DFT results

Within r2SCAN+rVV10, the band of the O-H stretch of hydrogen-bonded OH bonded to two Al and Mo (the higher in wavenumber of 2 such; one mode per cell) at the reacting site after the step O-H* + MoOCl4 → O-MoOCl3* + HCl on hydroxyl-covered (0001) face of alpha-Al₂O₃ with 15.3 bridged OH groups/nm² (A_cell = 1.4 nm²) (remark: such values missed their lab check in r2SCAN+rVV10; the product may have lower forms; rough for a hydrogen-bonded group) is found to have an anharmonicity-corrected wavenumber (Morse model) of 3338 cm⁻¹. The band of the O-H stretch of hydrogen-bonded OH bonded to Hf and Si (one mode per cell) at the reacting site after the step O-H* + HfCl4 → O-HfCl3* + HCl on hydroxylated (101) face of α-cristobalite SiO₂ with 4.9 OH nm⁻² present as single silanols (A_cell = 1.6 nm²) was studied in r2SCAN+rVV10 (remark: such values missed their lab check in r2SCAN+rVV10; the product may have lower forms; rough for a hydrogen-bonded group), where its anharmonicity-corrected wavenumber (Morse model) equals 3326 cm⁻¹. The band of the N-H stretch of hydrogen-bonded NH2 bonded to two Si (the higher in wavenumber of 2 such; one mode per cell) at the reacting site before the step N-MoCl4* + NH3 → N-MoCl3(NH2)* + HCl (earlier: MoCl5 binds at N-H and loses Cl as HCl; one surface proton had also moved) on β-Si3N4(0001) with 6.0 NH2 and 6.0 NH per nm² (1.5 nm² cell) was studied in r2SCAN+rVV10 (remark: such values missed their lab check in r2SCAN+rVV10; rough for a hydrogen-bonded group), where its anharmonicity-corrected wavenumber (Morse model) equals 2994 cm⁻¹. The band of the N-H stretch of hydrogen-bonded NH2 bonded to Al (one mode per cell) at the reacting site after the step N-H* + HfCl4 → N-HfCl3* + HCl on AlN(101̄0) fully covered with Al–NH₂ and N–H groups (one adsorbate per top-layer Al or N) (A_cell = 0.9 nm²) was studied in r2SCAN+rVV10 (remark: noisy force constants; the product may have lower forms; rough for a hydrogen-bonded group), where its anharmonicity-corrected wavenumber (Morse model) equals 3178 cm⁻¹. Within r2SCAN+rVV10, the band of the O-H stretch of hydrogen-bonded OH bonded to two Hf (one mode per cell) at the reacting site before the step OH* + aniline → NHPh* + H2O on OH-covered monoclinic HfO₂(1̄11) (2.3 terminal OH nm⁻², 2.3 bridging OH nm⁻²) (A_cell = 1.3 nm²) (remark: such values missed their lab check in r2SCAN+rVV10; rough for a hydrogen-bonded group) is found to have an anharmonicity-corrected wavenumber (Morse model) of 2813 cm⁻¹.